The (110) surface of CoAuSi2 [Pmc21] (9.0 Å film) was studied in GGA-PBE, where its electronic DOS in a window of about ±0.2 eV centered on the Fermi energy equals 0.389 states/eV per atom.
Within GGA-PBE, a (001)-oriented surface of PdK2F4 [I4/mmm, No. 139] (19.2 Å thick layer) (remark: doubtful) is found to have an electronic DOS in a window of about ±0.2 eV centered on the Fermi energy of 0.236 states/eV per atom.